formula & symmetry & case & theory & remark & result \\
\hline
a-SiO2 slab with 4.1 surface OH per nm² & - & reaction O-H* + HfCp(NMe2)3 → O-Hf(C5H5)(NMe2)2* + HNMe2 (HfCp(NMe2)3 = (cyclopentadienyl)tris(dimethylamido)hafnium) at a full inhibitor layer of bis(dimethylamino)dimethylsilane (bound by SiMe2(NMe2)2 + H* → SiC4H12N* + C2H7N; 2.1 per nm²), 1.45 nm² supercell & HSE06-D3(BJ)//r2SCAN+rVV10 & not checked against measurements; an unconfirmed saddle; one patch of a glass that a learned potential made; the slab has a lower form & ΔETS (vs. separated reactants) -0.24 eV; activation energy from the adsorbed state 0.61 eV; ΔE‡ shift of the TS level by the inhibitor (inhibited − uninhibited, best site on each) 1.42 eV \\
α-Al2O3 & No. 167 & Ta(i), charge +3, atom: Al with 3 O at 1.76 Å, 2.5 Å from the defect & HSE06 ΔSCF on r2SCAN geometries & such values missed their lab check, which had only other elements & binding-energy shift of the Al 2p photoemission peak from its position in the defect-free material -0.39 eV \\
P substituting for Si at the (131) twin boundary in C54 TiSi2 & - & one solute atom per 0.73 nm², with a the shortest axis and c the longest & r2SCAN & not checked against measurements & change in Griffith work of interfacial separation per solute atom (Rice-Wang, negative if embrittling), solute at the energetically preferred site on either fracture surface -0.37 eV; segregation-induced change in ideal work of fracture per unit area, solute at its most stable site on either fracture surface -0.08 J/m^2; E_seg^FS (substitutional in bulk TiSi2 → lowest-energy site on either fracture surface, negative = bound) -0.47 eV \\
SrMg & Pm-3m & r2SCAN structure & r2SCAN & - & average carrier speed at the Fermi level 6.48 ×10⁵ m/s \\
vacancy-compensated Ba-doped Pca2₁ ZrO2, Ba on 3.12% of cation sites and vacancies on 1.56% of O sites & - & film orientation (111), biaxial strain -1%, alloy model: one Zr31BaO63 SQS, domain state: single, tensor axes: 1 = long axis, 3 = P direction from the fluorite reference & PBEsol & not checked against measurements & elastic stiffness C11 368 GPa; elastic stiffness C22 343 GPa; elastic stiffness C33 339 GPa; elastic stiffness C23 115 GPa; elastic stiffness C13 116 GPa; elastic stiffness C12 146 GPa \\
one Fe atom on an unsupported 1H-MoS2 monolayer in which a single Mo is replaced with Nb & - & as adsorbed & r2SCAN+rVV10 & - & Bader charge on the Fe atom 0.79 e; Hirshfeld moment on Fe 2.83 μ_B; net spin moment 3 μ_B; nearest-neighbour Fe–S distance 2.22 Å; nearest-neighbour Fe–Nb distance 2.66 Å \\
GaP & - & V(Ga), charge -2, spin 1/2, about C3v symmetry, nucleus: Ga with 4 P at 2.36 to 2.37 Å, 4.5 Å from the atom with the most spin, mean of 3 alike & r2SCAN on HSE06 geometries & the isotropic part lacks core polarization; in a test radical the isotropic part was over 25% off the all-electron value & isotropic hf interaction constant a of ⁶⁹Ga -10.1 MHz; anisotropic part (A∥ − a_iso)/2 of the ⁶⁹Ga hyperfine interaction -0.40 MHz \\
the reactant complex of the gas-phase ligand exchange TiCpCl3 + Al(CH3)3 → Ti(CH3)CpCl2 + Al(CH3)2Cl & - & singlet & PW6B95-D3(BJ)//ωB97X-D3(BJ) & not checked against measurements & relative enthalpy at 298 K (vs. separated reactants) -41.2 kJ mol⁻¹ \\